PW91 gives trigonal Nb2CN (P3m1, #156) (uniaxial strain ε = +3.6% along [1-100]) a computed bandgap of 0.00 eV.
LDA gives orthorhombic BC2As (Pmm2, #25) a mean density of states in a window of roughly ±0.2 eV centred on EF of 0.017 states/eV per atom.